Zr5Ir3 (P6_3/mcm, No. 193), 193Ir Mössbauer spectrum | r2SCAN | quadrupole splitting (Ir): 0.33 mm/s | field gradient Vzz (Ir): 2.14 ×10²¹ V/m² | field gradient's asymmetry (Ir): 0.09
(O2)RhF6 (P-1, No. 2) | r²SCAN+rVV10 | magnetisation: 0.098 T | spin polarisation at Fermi level: -100 %
FeGa3 (P42/mnm), on the r2SCAN structure | G0W0@r²SCAN | calculated band gap: 0.65 eV
V5Mn (C2/m, No. 12) | r²SCAN + SOC | orbital moments (spins along [1 0 −3], Mn): 0.007 μB | orbital moments (spins along b, Mn): 0.008 μB
Hg0.4375Mg0.5625S/Al0.1875Ga0.8125P0.5625Sb0.4375 on Hg0.4375Mg0.5625S(110) | HSE06 + SOC | calculated second layer's gap: 1.474 eV
La2ScAlO6 (P21/c), Sc on La's site | r²SCAN with HSE06 band edges | transition level below conduction band (-1/-2): 0.26 eV
Al2GeO4F2 (Pnma), Cr on Al's site, in the growth that favours it most | r²SCAN with HSE06 band edges (remark: further charges may be stable) | formation energy with Fermi level in mid gap: 0.10 eV
Sr5Ca7 (Pmm2, No. 25) | r2SCAN | states at the Fermi level per eV per atom of its element (Sr 4d): 0.36 | states at the Fermi level per eV per atom of its element (Ca 3d): 0.21